Computed values

When Rh<sub>6</sub>RuTi in P4/mmm is calculated with r²SCAN, the V<sub>zz</sub> at the Ti nucleus is -0.66 ×10²¹ V/m², the η<sub>Q</sub>(Ti) is 0.00, the Ti quadrupolar coupling constant C<sub>Q</sub> (absolute value) is 3.94 MHz, the Ti NQR frequency ν<sub>NQR</sub> (highest line) is 0.845 MHz, the V<sub>zz</sub> at the Ru nucleus is 2.01 ×10²¹ V/m² and the η<sub>Q</sub>(Ru) is 0.00.
We ran r²SCAN on Rh<sub>4</sub>Mg<sub>3</sub>Th in R-3m and found that its V<sub>zz</sub> at the Th nucleus is 15.2 ×10²¹ V/m², its η<sub>Q</sub>(Th) is 0.00, its Th quadrupolar coupling constant C<sub>Q</sub> (absolute value) is 1145 MHz and its Th NQR frequency ν<sub>NQR</sub> (highest line) is 344 MHz.